* monoclinic RbTaB2O6 (Cm): r2SCAN, of the electrons alone, at long wavelengths refractive index 1.756, n_max − n_min 0.058
* tetragonal Sr4Bi2O (I4/mmm): r2SCAN+rVV10, averaged at 300 K average hole effective mass 0.41 m_e
* orthorhombic Cs2LiPS4 (Imm2), temperature: 300: r²SCAN r2SCAN-BTE phonon thermal conductivity at 300 K, maximised over all directions 0.85 W/(m K), isotropic average of the lattice thermal conductivity tensor at 300 K without isotopic disorder (phonon Boltzmann equation, r2SCAN meta-GGA) 0.66 W/(m K), proportion of heat-carrying phonon scattering due to four-phonon interactions in an r2SCAN BTE calculation at 300 K 17 %, Λ at κ_cum/κL = 0.5 (r2SCAN phonon BTE, 300 K) 6.2 nm
* rhombohedral sodium trifluorostannate (NaSnF3) (R3c): r2SCAN, static, by perturbation theory static powder SHG coefficient 1.39 pm/V, static-limit second-order nonlinear coefficient d for identical polarisations at the optimum orientation 2.57 pm/V
* orthorhombic potassium calcium bromide (KCaBr3) (Cmcm): r²SCAN electronic part of the relative permittivity (εel) 2.94
* cubic Cu3AuTiSe4 (P-43m): r2SCAN+rVV10 density ρ 6.69 g/cm3, energy above the convex hull of competing phases 91 meV/atom, E_coh per atom 4.00 eV/atom
* RhAsS (P213): GW (G0W0@r2SCAN) calculated band gap Eg 1.87 eV [experiment: RhAsS (phase not stated): band gap 1.2 eV]
* VMoO5(OH) (P1): r²SCAN calculated smallest direct band-gap energy Eg,dir 1.69 eV
* hexagonal VWP2 (P63/mmc): r²SCAN solar-weighted absorptance of a planar surface 46 %, LSPR quality factor −ε′/ε″ (λ = 633 nm) 0.00, reflectance R at λ = 633 nm 50 %
* hexagonal LiIr2Be (P-6m2): r²SCAN density ρ 13.43 g/cm3, energy above the convex hull of competing phases 74 meV/atom, E_coh per atom 5.25 eV/atom, electronic density of states at the Fermi level N(EF) 0.50 per eV per atom
* tetragonal LiNbNi2Bi2 (I-42d): r2SCAN+rVV10 density ρ 9.56 g/cm3, E_coh per atom 4.13 eV/atom
* trigonal NaBe2F5 (P321): r2SCAN+rVV10 net magnetization 0.00 μ_B/atom
* orthorhombic Mo4Ni3Al5B4 (Pmmm): r²SCAN E_f -0.53 eV/atom
* monoclinic NaHCl2 (C2/m): DD-r2SCANH calculated band gap Eg 9.13 eV
* trigonal Lu2NH2 (P-3m1): PBEsol with the coupling to phonons Sommerfeld coefficient 3.94 mJ/(mol K²)
* rhombohedral Ra2BiNbO6 (R-3): HSE06 calculated smallest direct band-gap energy Eg,dir 3.36 eV